- hexagonal GaN, pair made of gallium-site iron and nitrogen-site sulfur, charge 0, Cs symmetry, local vibrational mode: the highest of 3, mainly a stretch of Ga-S, in a phonon gap: r²SCAN (remark: its lab check passed, but had no case like this) Δω_harm (³²S → ³⁴S, defect S atom) -9.3 cm^-1
- rhombohedral LaAlO3 [R-3c], interstitial H next to interstitial H, charge +2, Ci symmetry, local vibrational mode: the 3rd highest of 5, shared by the defect's H and H: r²SCAN change in harmonic vibrational wavenumber upon substituting deuterium for both hydrogen atoms in the defect -323.5 cm^-1, harmonic isotopic frequency ratio ω_H/ωD (D substituted at both H sites of the defect) 1.390